First-principles data

crystal	case	theory	remark	E(q) − [E(q+1) + E(q−1)]/2 (positive means charge state q is never stable) [eV]
amorphous-phase Ga₂O₃	O vacancy with one H 3.4 Å away (charge 0; as H on metal; the missing O was bonded to 3 Ga; the metals nearest to the vacant site are Ga at 2.2 Å, Ga at 2.4 Å, Ga at 2.6 Å, Ga at 3.1 Å and Ga at 3.3 Å)	HSE06	not checked against measurements; a learned potential made the glass	1.05